Calculated properties

AlB₂N₃ (Fmm2, orthorhombic) was studied in PBE0@PBE, where its theoretical smallest direct gap equals 5.654 eV.
Ti₃NbAl₂C₂ (titanium niobium aluminum carbide) (P3̄m1, trigonal) (17% unlike-species pairs, P3̄m1 ordering) was studied in SevenNet-l3i5 (machine-learned potential), where its bulk modulus equals 145 GPa.